First-principles data

Calculations on the Ti_i defect in cubic diamond (C) (ground-state configuration along the migration path) with GGA-PBEsol (remark: the same calculation in r2SCAN missed its lab check) yield a relaxation volume (charge 0) of 20.2 Å³.
With r²SCAN, we obtain for O on As's site in zinc-blende AlAs (space group F-43m) (in its lowest form at each charge) (remark: not checked against measurements) a relaxation volume (charge +1, Fermi level at the valence band top) of -19.5 Å³, a relaxation volume (charge +1, Fermi level at the conduction band bottom) of -22.7 Å³, a slope of the formation energy with tensile biaxial strain in the (001) plane (charge +1, Fermi level at the valence band top) of 97 meV/%, a slope of the formation energy with tensile strain under uniaxial stress along [110] (charge +1, Fermi level at the valence band top, minimum over orientations) of 5 meV/% and a slope of the formation energy with tensile strain under uniaxial stress along [110] (charge +1, Fermi level at the valence band top, maximum over orientations) of 91 meV/%.
Calculations on the F_i defect in fluorite-type NiSi2 (ground-state configuration along the migration path) with GGA-PBEsol (remark: not checked against measurements) yield a relaxation volume of 5.3 Å³.
Calculations on interstitial Rh in β-Si3N4 (space group P63/m) (in its lowest form at each charge) with DD-r2SCAN (remark: not checked against measurements) yield a relaxation volume (charge 0) of 3.1 Å³.
Calculations on interstitial Mg in ZrSiO4 (space group I41/amd) (in the lowest form on its migration path) with HSE06 (remark: not checked against measurements) yield a relaxation volume (charge +2, Fermi level at the valence band top) of 8.7 Å³ and a relaxation volume (charge +2, Fermi level at the conduction band bottom) of 17.5 Å³.
Calculations on Mg on Al's site next to a vacancy of N in wurtzite AlN (space group P63mc) (in its lowest form at each charge) with r²SCAN (remark: not checked against measurements) yield a relaxation volume (charge 0) of 2.7 Å³, a slope of the formation energy with tensile biaxial strain in the (001) plane (charge 0) of -74 meV/%, a slope of the formation energy with tensile strain under uniaxial stress along [100] (charge 0, minimum over orientations) of -28 meV/% and a slope of the formation energy with tensile strain under uniaxial stress along [100] (charge 0, maximum over orientations) of -22 meV/%.
With HSE06, we obtain for the Mn_Zr defect in monoclinic ZrO2 (lowest-energy configuration for each charge state) (remark: not checked against measurements) a relaxation volume (charge 0) of -6.1 Å³.
With r²SCAN, we obtain for the Si_Al defect in AlNi (space group Pm-3m, #221) a relaxation volume (216-site supercell) of -2.2 Å³, a distance from the defect atom to the nearest Ni atom of 2.40 Å and a Bader charge of the Si defect atom of 0.17 e.
With r²SCAN, we obtain for the B_i defect in MnP-type NiSi (ground-state configuration along the migration path) (remark: a rival form or path lies close; not checked against measurements) a relaxation volume of 5.5 Å³.
Calculations on the Cl_i defect in Ti5Si3 (space group P6_3/mcm, #193) with r²SCAN yield a relaxation volume (192-site supercell) of 9.4 Å³ and a distance from the defect atom to the nearest Ti atom of 2.39 Å.
With GGA-PBEsol, we obtain for the O_i defect in hcp Ru (space group P6_3/mmc, #194) (ground-state configuration along the migration path) (remark: this method missed its lab check) a relaxation volume of 10.7 Å³.
Calculations on the Ru_Hf defect in monoclinic HfO2 (space group P2_1/c, #14) (lowest-energy configuration for each charge state) with DD-r2SCAN (remark: not checked against measurements) yield a relaxation volume (charge -1, Fermi level at the valence band top) of 1.3 Å³ and a relaxation volume (charge -1, Fermi level at the conduction band bottom) of 0.0 Å³.